First-principles data

Ba3Sr [Cmcm, No. 63]
functional: r2SCAN meta-GGA
electronic DOS g(E_F): 0.89 per eV per atom
bare electronic specific heat coefficient γ: 8.36 mJ/(mol K²)

Y3PdGe2 [Pnma, No. 62]
functional: r2SCAN meta-GGA
electronic DOS g(E_F): 0.37 per eV per atom
bare electronic specific heat coefficient γ: 5.22 mJ/(mol K²)

CaLaC [C2/m]
functional: r2SCAN meta-GGA
electronic DOS g(E_F): 0.64 per eV per atom
bare electronic specific heat coefficient γ: 4.53 mJ/(mol K²)